Simulation summary

An O atom (bonded to 1 In and 2 Ga at 1.83 to 2.10 Å) (the higher in coupling of 2 such) in amorphous InGaZnO4 of low density (4.75 g/cm³) (defect-free, quenched sample 6) was studied in r²SCAN with semicore states (remark: such values missed their lab check; a learned potential made the glass), where its quadrupole coupling C_Q of ¹⁷O equals 5.37 MHz.